formula  space group  functional  result
YbF2  P42/mnm  r²SCAN  DOS at the Fermi level 0.84 per eV per atom
MnFeSe₂  P4̄m2, #115  r2SCAN+rVV10  V_zz at the Se nucleus -6.64 ×10²¹ V/m²; Se quadrupolar asymmetry parameter η_Q 0.95
La₂Fe  C2/m, #12  r²SCAN  net magnetic moment μ 0.62 μB/atom
CaPd2As2  I4/mmm  r²SCAN  hyperbolic bandwidth 0.16 eV; average interband contribution to Im(ε) in the 800–2500 nm range 16
Rb3Ac3PuS8  R-3m  r2SCAN+rVV10  Pu magnetic moment 4.02 μ_B
Fe₃GeTe₂  P6₃/mmc, #194  r2SCAN+rVV10  bulk modulus 52 GPa
CaSc3Au4  R-3m  r²SCAN  average QTAIM atomic volume of Ca 12.8 Å³; average QTAIM atomic volume of Sc 11.3 Å³; average QTAIM atomic volume of Au 28.9 Å³
ScNi₄In  F4̄3m, #216  r²SCAN  avg. Bader charge (Sc) 1.56 e; avg. Bader charge (Ni) -0.46 e; avg. Bader charge (In) 0.28 e
Ca₃Lu₄O₉  R3, #146  r²SCAN  valence-band separation E_v1 − E_v2 0.00 eV
YHfPd6  P4/mmm  r²SCAN  average QTAIM atomic volume of Y 13.2 Å³; average QTAIM atomic volume of Hf 12.4 Å³; average QTAIM atomic volume of Pd 17.6 Å³
Li₃MnPdO₆  C2, #5  r²SCAN  Mn magnetic moment 2.36 μ_B; Pd magnetic moment -0.17 μ_B
Sr₃Zn₁₁  Immm, #71  r²SCAN  number of 3d electrons per zinc atom in filled states 10; occupied Zn 3d band centre relative to E_F -7.47 eV